Crystal; Symmetry; Case; Method; Remark; Result
initially unpassivated, dimerized silicon (100) in the buckled p(2×2) structure, after adsorbing 6.8 nitrogen atoms per nm²; -; reaction N(g) → N(surface), in-plane supercell area: 1.18 nm2; RPBE//r2SCAN+rVV10; "r2SCAN+rVV10 missed its lab check on metals; a rebuilt layer, which a real surface needn't reach"; mean differential reaction energy over the range from zero to this coverage -5.89 eV
CH3N(CH3)CH2C(CH3)O* → CH3N(CH3)CH2C(CH2)O* + H* on the Ni/Si-terminated NiSi(010) surface (lattice parameters b < a < c); -; -; harmonic transition-state theory on RPBE//rev-vdW-DF2; -; "lg(k_fwd/s⁻¹) at 200 °C -0.6; lg(k_fwd/s⁻¹) at 300 °C 1.8; lg(k_fwd/s⁻¹) at 400 °C 3.4; log10 of the reverse rate constant in s⁻¹ at 300 °C, per site at unit coverages 6.7; reactive sticking coefficient at 300 °C (log10) -9.4"
β-Si3N4(0001) with 6.0 NH2/nm² and 6.0 NH/nm²; -; "band of the N-H stretch of hydrogen-bonded NH2 bonded to Si (the lower in wavenumber of 2 such; one mode per cell) at the reacting site before the step N-H* + N-Hf(NH2)3* → (N)2Hf(NH2)2* + NH3 (earlier: HfCl4 binds at N-H and loses Cl as HCl, then NH3 replaces the grafted group's Cl with NH2, releasing HCl (three times)), slab model with a cell area of 1.5 nm²"; r2SCAN+rVV10; -; "avg. bond length (stretching bonds) 1.026 Å; k∥ (Cartesian, interatomic, along the bond) 35.9 eV/Å²; H-bond contact distance between H and N 2.01 Å"
β-Ga2O3; C2/m; Ca on Ga's site next to Zr on Ga's site, charge 0, on the Ga site with 6 O at 1.94 to 2.07 Å, atom: Zr with 6 O at 1.96 to 2.19 Å, part of the defect; r2SCAN ΔSCF; such values missed their lab check, which had only other elements; "ΔEB(Zr 3d) relative to Zr_Ga (q = +1) -0.62 eV; initial-state contribution to the Zr 3d core-level shift relative to substitutional Zr on the Ga site in charge state +1 -0.64 eV; Zr 3d XPS shift due to final-state effects (referenced to zirconium substituting for gallium in the +1 charge state) 0.02 eV"
HfZrO4; Pc; interstitial O, net spin 0 μB at charge 0 and 1 μB at charge -1; DD-r2SCAN + one-dimensional multiphonon theory with HSE06 coupling; "a lower electronic state was found; one charge is never the lowest (negative U); from an extrapolated curve; such values missed their lab check badly, and real capture can be far faster"; direct non-radiative multiphonon capture cross-section for electrons at 300 K, defect initially in charge state 0 7.2e-17 cm²
unpassivated (110) face of rutile-structured TiO2; -; ordered monolayer of the alcohol C18H38O (R-OH → RO* + H*, R = octadecyl, H* on a surface anion), molecules packed at 5.23 per nm², 2 to a cell; BEEF-vdW on rev-vdW-DF2 geometries; "not checked against measurements; sensitive to the slab's thickness; not every molecule is bonded to the surface; protons moved, so the layer isn't quite the equation's product"; average reaction energy per adsorbate (uncoated surface and gas as reference, negative = favourable) -1.86 eV
formation of 2 H* from surface-bound H2 on the (0001) facet of Ru with NH already adsorbed at an areal density of 9.8 nm⁻²; -; periodic surface cell of 1.02 square nanometres; rev-vdW-DF2; "this method missed its lab check on clean surfaces' barriers; the layer rearranges into a higher form than its reference, and a lower one may exist; getting through the layer probably has a higher barrier; it binds differently on the clean surface"; TS energy shift, covered minus clean surface, gas-referenced 0.51 eV
bulk AlF3; R-3c; etch reaction AlF3(s) + 2 CF3COOH(g) → AlF(CF3COO)2(g) + 2 HF(g); rev-vdW-DF2//r2SCAN+rVV10; only r2SCAN+rVV10 has a lab check's verdict; energy of the overall reaction per atom removed 2.88 eV
α-Al2O3; -; complex of oxygen-site chlorine and aluminum-site carbon, charge +1, spin 1/2, about C1 symmetry, nucleus: O with 1 C at 1.35 Å and 2 Al at 1.87 to 2.17 Å, 1.35 Å from the atom with the most spin; HSE; -; "isotropic hyperfine interaction with the oxygen-17 nucleus -24.1 MHz; A_dip(¹⁷O) (A∥ = A_iso + 2A_dip) -10.6 MHz; ¹⁷O quadrupolar coupling constant CQ -8.82 MHz; EFG asymmetry parameter η 0.60; Voronoi spin population of the atom 0.053 electrons; spin-up minus spin-down s occupation in the atom's PAW sphere 0.002 electrons"
reaction Ir(cod)(Cp)* → Ir(Cp)* + cod* on Ir(111) precovered with 5.6 CO per nm²; -; 1.61 nm² cell, cod: 1,5-cyclooctadiene; rev-vdW-DF2; "the barrier may be too high, as the path starts above the reactants' lowest state; DFT didn't follow the whole path"; "breaking Ir-C bond distance at the TS 2.27 Å; ν_imag of the transition state (magnitude, slab frozen) 159 cm^-1; Bader charge on the adsorbate in the transition state (net) 0.67 e; zero-point energy contribution to the forward activation barrier -0.16 eV"
interstitial nitrogen near the interface between amorphous Al2O3 and the underlying amorphous InGaZnO4; -; 1.1 Å into the amorphous InGaZnO4 from interface 1, bonded to 1 Ga + 2 O at charge +3, bonded to 1 Al + 1 Ga + 1 O + 1 Zn at charge -1; r²SCAN; "one site in one model; one charge is only metastable; the glass itself may hold the carrier; the same calculation in HSE06 missed its lab check"; ε(0/-1) − E_VBM, a-InGaZnO4 1.93 eV
cubic Y2O3; Ia-3; Hf on Y's site next to N on O's site, charge +1, spin 1/2, on the Y site with 6 O at a mean 2.28 Å, about C1 symmetry, nucleus: Hf with 5 O at 2.10 to 2.18 Å and 1 N at 2.14 Å, part of the defect, 2.14 Å from the atom with the most spin; PBEsol on HSE06 geometries; the isotropic part lacks core polarization; "Hf-177 isotropic HFCC -27.1 MHz; ¹⁷⁷Hf anisotropic hyperfine parameter b (A∥ = a + 2b) -0.40 MHz"